First-principles data

monoclinic H$_{2}$OF$_{3}$ (P2, No. 3) by r²SCAN+rVV10 => density 1.87 g/cm³, energy above competing phases 20 meV/atom, cohesive energy 2.84 eV/atom